r2SCAN run on SrScC4 (space group No. 12) finished: computed VBM–CBM gap = 0.00 eV
LDA run on TiO2 (space group C2221) finished: computed VBM–CBM gap = 3.22 eV; vs measured: TiO2 (phase not stated): band gap 3.2 eV
HSE06 run on zinc-blende InP (space group F-43m) finished: computed VBM–CBM gap = 1.21 eV; vs measured: band gap 1.35 eV (cubic (-43m))
r2SCAN run on AuCuSn2 (space group R3), +2% biaxial strain in the (0001) plane finished: computed VBM–CBM gap = 0.00 eV